Simulation summary

A Sc atom (bonded to 15 C) of gaseous tris(methylcyclopentadienyl)scandium (Sc(MeCp)3) (single molecule in vacuum) was studied in PBEsol ΔSCF on r²SCAN+rVV10 geometries (remark: its lab check passed, but lacked some of these elements; its calibration, in a metal, may not carry over; less sure for a transition metal in a compound), where its Sc 2p3/2 BE (vs. E_vac, one-point calibration to experiment) equals 405.26 eV. thermally activated (plasma-free) ALD of MoSi2 on tetragonal MoSi2(112) with Si termination, exposures in the order MoCl5, SiHCl3, H2 (doses: 10 Pa for 2 s then 100 Pa for 10 s then 100 Pa for 10 s, with 5 s purges) was studied in a mean-field microkinetic model on r²SCAN+rVV10//rev-vdW-DF2 (worse than guessing on published processes) (remark: this model missed its lab check; some by-products' volatility is assumed; saturation is unsure, as dense layers rebuild the surface; no growth of MoSi2, with solid MoCl3 favoured; that may be false, as this functional puts deposition too far uphill; not yet steady), where its net number of Mo atoms deposited per unit area per cycle at 100 °C equals 0.00 atoms/nm² and its net number of Si atoms deposited per unit area per cycle at 100 °C equals -0.0071 atoms/nm². Within DFT (r2SCAN), an In atom (bonded to 5 O; 2.97 Å from the defect) at an O vacancy (charge 0; the missing O was bonded to 1 In and 2 Ga; nearest metals Ga at 1.5 Å, In at 1.7 Å, Ga at 2.9 Å, In at 3.0 Å and Zn at 3.2 Å) in amorphous InGaZnO_x (In/Ga/Zn molar ratio 4/2/3) (remark: not checked against measurements; a learned potential made the glass; with the core hole its sign may differ) is found to have an initial-state chemical shift of the In 1s binding energy from its mean in the defect-free film of -0.08 eV and an In 1s BE shift (initial state only, same atom, defective minus pristine) of 0.00 eV. Within r²SCAN on HSE06 geometries, Hf on Si's site next to a vacancy of O in α-quartz SiO2 in P3221 (charge +1, spin 1/2, about C1 symmetry, nucleus: O with 2 Si at 1.60 to 1.62 Å, 3.84 Å from the atom with the most spin) (remark: this charge is never the stable one) is found to have a ¹⁷O nuclear quadrupole coupling e²Qq/h of -5.12 MHz and a local spin population from Voronoi analysis of 0.004 electrons. Within r²SCAN+rVV10//rev-vdW-DF2, the reaction acac* + O* → CH3C(O)CC(CH3)O* + OH* on Mo(110) (acac: acetylacetonate) (remark: the same calculation in rev-vdW-DF2 missed its lab check) is found to have an activation energy relative to the separately adsorbed reactants of 1.54 eV. Within harmonic transition-state theory on RPBE//rev-vdW-DF2, the surface step AlH(CH3)2Cl* + RuCl3* → Ru(CH3)Cl3* + AlH(CH3)Cl* on the aluminum-terminated (100) face of RuAl (remark: the barrier may be too low, as DFT didn't follow the whole path) is found to have a log₁₀(k_−1/s⁻¹), reverse step, per site with θ = 1 for each reacting adsorbate, T = 300 °C of 5.0. Cl adatom on Br-terminated Si(100)-(2×1) (one Br per dimer atom) (coverage of 0.85 nm⁻²) was studied in rev-vdW-DF2//r²SCAN+rVV10 (remark: not checked against measurements), where its adsorption energy, negative when adsorption is favourable equals -1.44 eV and its adsorption energy referenced to half a gas-phase Cl2 molecule equals -0.02 eV. gaseous SnH⁺ (singlet, cation of: tin monohydride) was studied in ωB97X-D3(BJ), where its Sn partial atomic charge (Hirshfeld) equals 1.06 e and its H partial atomic charge (Hirshfeld) equals -0.06 e.